Calculated properties

According to r²SCAN, AgZnCdTlS<sub>4</sub> (C2) has an average volume per atom of 23.9 Å³/atom.